Within PET-OMat-S (machine-learned potential), Ag incorporated on the Cu sublattice in Cu3AsS4 [P-43m] (on 1 of 12 sublattice sites) is found to have a substitution energy of 0.5 eV.
the LaRuPdSi2 (100) surface [I-4m2] (film 8.2 angstroms in thickness) was studied in HSE06 hybrid DFT, where its work function equals 4.0 eV.